Calculated properties

When In₄AgNi (space group P4/mbm) (2 + 2 superlattice) is calculated with AM05, the density of states within about 0.4 eV of the Fermi level is 0.436 states/eV per atom.